Computed values

CeFe4As12 (Im-3)
functional: r2SCAN meta-GGA
net magnetization: 0.00 Bohr magnetons per atom

SnCl2·H2O (#62)
functional: r2SCAN meta-GGA
net magnetization: 0.00 Bohr magnetons per atom

ordered Hf0.5Zr0.5Tc2 (#216)
functional: GGA-PBEsol
net magnetization: 0.00 Bohr magnetons per atom

ordered Hf0.5Ti0.5Re (#225)
functional: r2SCAN meta-GGA
net magnetization: 0.00 Bohr magnetons per atom

AgI3O8 (I-4)
functional: r2SCAN+rVV10
net magnetization: 0.00 Bohr magnetons per atom

RaB2S4 (#97)
functional: r2SCAN+rVV10
net magnetization: 0.00 Bohr magnetons per atom

Tm2Cd2Zn15 (#166)
functional: r2SCAN meta-GGA
remark: 4f moments left out
net magnetization: 0.00 Bohr magnetons per atom

palladium(II) selenide (#84)
functional: r2SCAN meta-GGA
net magnetization: 0.00 Bohr magnetons per atom

lead(II) bromide (#11)
functional: r2SCAN meta-GGA
net magnetization: 0.00 Bohr magnetons per atom

Cs2PtP2 (#51)
functional: r2SCAN meta-GGA
net magnetization: 0.00 Bohr magnetons per atom

Cs2TiF6 (P-3m1)
functional: r2SCAN meta-GGA
net magnetization: 0.00 Bohr magnetons per atom

Li2TiS3 (#44)
functional: r2SCAN+rVV10
net magnetization: 0.00 Bohr magnetons per atom

NaHSO4·H2O (#9)
functional: r2SCAN meta-GGA
net magnetization: 0.00 Bohr magnetons per atom

lead(II) fluoride (#31)
functional: r2SCAN meta-GGA
net magnetization: 0.00 Bohr magnetons per atom

K2TaNbN4 (#82)
functional: r2SCAN meta-GGA
net magnetization: 0.00 Bohr magnetons per atom

ordered Hf0.5Ti1.5Sn (#187)
functional: r2SCAN meta-GGA
net magnetization: 0.00 Bohr magnetons per atom

LiAl(CN2)2 (C2/m)
functional: DFT-LDA
net magnetization: 0.00 Bohr magnetons per atom

Pd6SiAs2 (#189)
functional: r2SCAN meta-GGA
net magnetization: 0.00 Bohr magnetons per atom

Ba2ZnAs2 (#72)
functional: r2SCAN+rVV10
net magnetization: 0.00 Bohr magnetons per atom

CuGa2Si2As5 (C2)
functional: r2SCAN meta-GGA
net magnetization: 0.00 Bohr magnetons per atom

Mo3O9·H2O (#8)
functional: r2SCAN meta-GGA
net magnetization: 0.00 Bohr magnetons per atom

Na9Li16Lu6Ir5 (#123)
functional: r2SCAN meta-GGA
net magnetization: 0.00 Bohr magnetons per atom

KNaPb2O3 (#155)
functional: r2SCAN meta-GGA
net magnetization: 0.00 Bohr magnetons per atom

Sn2(BF4)BrF2 (#1)
functional: r2SCAN+rVV10
net magnetization: 0.00 Bohr magnetons per atom

ordered Sr0.75Ca0.25Tl3 (#229)
functional: r2SCAN meta-GGA
net magnetization: 0.00 Bohr magnetons per atom

Ca4In3Ge4 (#12)
functional: r2SCAN meta-GGA
net magnetization: 0.00 Bohr magnetons per atom

K2NiSe2 (#71)
functional: r2SCAN+rVV10
net magnetization: 0.00 Bohr magnetons per atom

SnGeO3 (R-3)
functional: HSE06 hybrid DFT
net magnetization: 0.00 Bohr magnetons per atom

BS (P42/m)
functional: r2SCAN+rVV10
net magnetization: 0.00 Bohr magnetons per atom

K4InBr5 (#87)
functional: vdW-DF-cx
net magnetization: 0.00 Bohr magnetons per atom

tetragonal zirconium oxysulfide (#129)
functional: r2SCAN+rVV10
net magnetization: 0.00 Bohr magnetons per atom

LuBr2 (#194)
functional: GGA-PBE
net magnetization: 0.00 Bohr magnetons per atom